DFT results

1. LiIr4Al3 (1 0 0) (space group I4/mmm): r²SCAN (remark: on (100), with the saddle 0.21 eV below the gas) Ea(H2O(g) dissociative adsorption, r2SCAN) 0.00 eV
2. InVO4 (space group Cmcm), neutral V vacancy, V-rich: r²SCAN defect formation energy 12.80 eV
3. Sr3Pd7B2 (space group R-3m): r²SCAN calculated energy band gap 0.00 eV
4. NaMo3S3 (space group P63/m): r²SCAN E_f -0.86 eV/atom